Simulation summary

1. C5H7O2⁻ anion in water, singlet; ligand, in any protonation state: acetylacetonate: ωB97M-V/SMD//B3LYP-D4 with 12 explicit outer waters average summed intrinsic atomic orbital charge of the outer-sphere waters -0.38 e
2. [Sn(OH)6]²⁻ dianion in the aqueous phase, octahedral coordination, spin singlet: ωB97M-V/SMD//B3LYP-D4 with 12 explicit outer waters average summed intrinsic atomic orbital charge of the outer-sphere waters -0.73 e
3. aqueous N2H6²⁺, singlet, protonated at amine N ×2; ligand, in any protonation state: hydrazine: ωB97M-V/SMD//B3LYP-D4 with 12 explicit outer waters average summed intrinsic atomic orbital charge of the outer-sphere waters 0.50 e
4. C7H3NO4²⁻ in aqueous solution, singlet; ligand, in any protonation state: dipicolinate: ωB97M-V/SMD//B3LYP-D4 with 12 explicit outer waters (remark: a structure keeps a stray imaginary mode) average summed intrinsic atomic orbital charge of the outer-sphere waters -0.63 e
5. C2H2N3⁻ anion in water, singlet; ligand, in any protonation state: 1,2,4-triazole: ωB97M-V/SMD//B3LYP-D4 with 12 explicit outer waters average summed intrinsic atomic orbital charge of the outer-sphere waters -0.40 e
6. C8H5O4⁻ anion in water, singlet, protonated at carboxyl O; ligand, in any protonation state: phthalate: ωB97M-V/SMD//B3LYP-D4 with 12 explicit outer waters average summed intrinsic atomic orbital charge of the outer-sphere waters -0.23 e
7. C3H5O3⁻ anion in water, singlet, protonated at alcohol O; ligand, in any protonation state: L-lactate: ωB97M-V/SMD//B3LYP-D4 with 12 explicit outer waters average summed intrinsic atomic orbital charge of the outer-sphere waters -0.35 e
8. [Pd(OH)4(H2O)2](aq), octahedral coordination, spin singlet: ωB97M-V/SMD//B3LYP-D4 with 12 explicit outer waters average summed intrinsic atomic orbital charge of the outer-sphere waters -0.01 e
9. C2F3O2⁻ anion in water, singlet; ligand, in any protonation state: trifluoroacetate: ωB97M-V/SMD//B3LYP-D4 with 12 explicit outer waters average summed intrinsic atomic orbital charge of the outer-sphere waters -0.24 e
10. aqueous C6H4O7⁴⁻, singlet; ligand, in any protonation state: citrate: ωB97M-V/SMD//B3LYP-D4 with 12 explicit outer waters average summed intrinsic atomic orbital charge of the outer-sphere waters -1.14 e
11. [Pt(OH)5(H2O)]⁻ in aqueous solution, octahedral coordination, spin singlet: ωB97M-V/SMD//B3LYP-D4 with 12 explicit outer waters average summed intrinsic atomic orbital charge of the outer-sphere waters -0.48 e
12. aqueous [Mg(H2O)6]²⁺, octahedral, singlet: ωB97M-V/SMD//B3LYP-D4 with 12 explicit outer waters average summed intrinsic atomic orbital charge of the outer-sphere waters 0.54 e
13. [WO(OH)4(H2O)]⁻ in aqueous solution, octahedrally coordinated, doublet spin state: ωB97M-V/SMD//B3LYP-D4 with 12 explicit outer waters average summed intrinsic atomic orbital charge of the outer-sphere waters -0.33 e
14. aqueous C10H18N2O8²⁺, singlet, protonated at amine N ×2 and carboxyl O ×4; ligand, in any protonation state: ethylenediaminetetraacetate: ωB97M-V/SMD//B3LYP-D4 with 12 explicit outer waters average summed intrinsic atomic orbital charge of the outer-sphere waters 0.44 e
15. [In(OH)3(H2O)3](aq), octahedral coordination, spin singlet: ωB97M-V/SMD//B3LYP-D4 with 12 explicit outer waters average summed intrinsic atomic orbital charge of the outer-sphere waters -0.08 e
16. [Sr(OH)2(H2O)6](aq), SAPR coordination, 2S+1 = 1: ωB97M-V/SMD//B3LYP-D4 with 12 explicit outer waters average summed intrinsic atomic orbital charge of the outer-sphere waters -0.15 e
17. C3H4N2(aq), singlet, protonated at ring N; ligand, in any protonation state: imidazole: ωB97M-V/SMD//B3LYP-D4 with 12 explicit outer waters average summed intrinsic atomic orbital charge of the outer-sphere waters -0.07 e
18. [AsO2(OH)]²⁻ dianion in the aqueous phase, S = 0 state in trigonal-pyramidal geometry: ωB97M-V/SMD//B3LYP-D4 with 12 explicit outer waters average summed intrinsic atomic orbital charge of the outer-sphere waters -0.81 e
19. [Ge(OH)5]⁻ in aqueous solution, trig. bipyramidal, 2S + 1 = 1: ωB97M-V/SMD//B3LYP-D4 with 12 explicit outer waters average summed intrinsic atomic orbital charge of the outer-sphere waters -0.31 e
20. [V(OH)2(H2O)4]⁺ dissolved in water, six-coordinate octahedral, total spin 1: ωB97M-V/SMD//B3LYP-D4 with 12 explicit outer waters average summed intrinsic atomic orbital charge of the outer-sphere waters 0.31 e
21. [Ti(OH)3(H2O)3]⁺ dissolved in water, octahedral coordination, spin singlet: ωB97M-V/SMD//B3LYP-D4 with 12 explicit outer waters average summed intrinsic atomic orbital charge of the outer-sphere waters 0.43 e
22. C4H3O4⁻ anion in water, singlet, protonated at carboxyl O; ligand, in any protonation state: maleate: ωB97M-V/SMD//B3LYP-D4 with 12 explicit outer waters average summed intrinsic atomic orbital charge of the outer-sphere waters -0.25 e
23. [Mn(OH)(H2O)5]⁺ dissolved in water, sextet state, octahedral geometry: ωB97M-V/SMD//B3LYP-D4 with 12 explicit outer waters average summed intrinsic atomic orbital charge of the outer-sphere waters 0.24 e
24. [VO2(H2O)4]⁺ dissolved in water, octahedral coordination, spin singlet: ωB97M-V/SMD//B3LYP-D4 with 12 explicit outer waters average summed intrinsic atomic orbital charge of the outer-sphere waters 0.49 e
25. aqueous HP2O7³⁻, singlet, protonated at phosphoryl O; ligand, in any protonation state: pyrophosphate: ωB97M-V/SMD//B3LYP-D4 with 12 explicit outer waters average summed intrinsic atomic orbital charge of the outer-sphere waters -0.77 e
26. aqueous C6H5O⁻, singlet; ligand, in any protonation state: phenolate: ωB97M-V/SMD//B3LYP-D4 with 12 explicit outer waters average summed intrinsic atomic orbital charge of the outer-sphere waters -0.34 e
27. aqueous C3H11N2⁺, singlet, protonated at amine N; ligand, in any protonation state: 1,3-diaminopropane: ωB97M-V/SMD//B3LYP-D4 with 12 explicit outer waters average summed intrinsic atomic orbital charge of the outer-sphere waters 0.03 e
28. [Mn(OH)4(H2O)2]⁻ in aqueous solution, octahedral environment, total spin 2: ωB97M-V/SMD//B3LYP-D4 with 12 explicit outer waters average summed intrinsic atomic orbital charge of the outer-sphere waters -0.53 e
29. [Mn(OH)3(H2O)3](aq), octahedral environment, total spin 2: ωB97M-V/SMD//B3LYP-D4 with 12 explicit outer waters average summed intrinsic atomic orbital charge of the outer-sphere waters -0.01 e
30. [Fe(H2O)6]2+ (solvent: water), octahedral environment, total spin 2: ωB97M-V/SMD//B3LYP-D4 with 12 explicit outer waters average summed intrinsic atomic orbital charge of the outer-sphere waters 0.63 e
31. C6H8N3O2⁻ anion in water, singlet, protonated at ring N; ligand, in any protonation state: L-histidinate: ωB97M-V/SMD//B3LYP-D4 with 12 explicit outer waters average summed intrinsic atomic orbital charge of the outer-sphere waters -0.49 e
32. [Se(OH)3]⁺ dissolved in water, S = 0 state in trigonal-pyramidal geometry: ωB97M-V/SMD//B3LYP-D4 with 12 explicit outer waters average summed intrinsic atomic orbital charge of the outer-sphere waters 0.46 e